Simulation summary

Crystal  System  Functional  Remark  Result
reaction Ru(C6H6)(chd)* → Ru(cyclo[CCHCHCHCHCH])(chd)* + H* on Ru(10-15) precovered with 1.2 chd per nm²  1.69 nm² cell, chd: 1,3-cyclohexadiene  harmonic transition-state theory on rev-vdW-DF2  this method missed its lab check on clean surfaces' barriers; may be too fast, as any rise to the separated fragments isn't counted  log10(reaction probability per collision from the gas) at 300 °C, site blocking by the layer ignored 0.0
H2O2(ads) → OOH(ads) + H(ads) on Me-amd-precovered (2.5 nm⁻²) Ir(111)  1.61 nm² cell, Me-amd: N,N'-dimethylacetamidinate  harmonic transition-state theory on rev-vdW-DF2  this method missed its lab check on clean surfaces' barriers; any barrier to entering the layer is left out  log10(reaction probability per collision from the gas) at 300 °C, site blocking by the layer ignored 0.0
reaction Mo(CH2CHCH2)Cp(CO)2* → Mo(CH2CHCH2)(CO)2* + (Cp)* on Mo(321) precovered with 10.8 H per nm²  1.67 nm² cell  harmonic transition-state theory on optB88-vdW//rev-vdW-DF2  the same calculation in rev-vdW-DF2 missed its lab check on clean surfaces' barriers; the barrier may be too high, as the path starts above the reactants' lowest state; may be too fast, as any rise to the separated fragments isn't counted  log10(reaction probability per collision from the gas) at 300 °C, site blocking by the layer ignored 0.0
the reaction RhCl(PF3)2* → RhCl(PF3)* + PF3* on Rh(111) precovered with 15.9 Zn per nm²  1.57 nm² cell  harmonic transition-state theory on optB88-vdW//rev-vdW-DF2  the same calculation in rev-vdW-DF2 missed its lab check on clean surfaces' barriers; no saddle was found on the path; may be too fast, as any rise to the separated fragments isn't counted  log10 of the reactive sticking coefficient at 300 °C 0.0